Ru(0001) on top of LaGaO3(010) / r²SCAN+rVV10 / interface distance d_int: 1.74 angstrom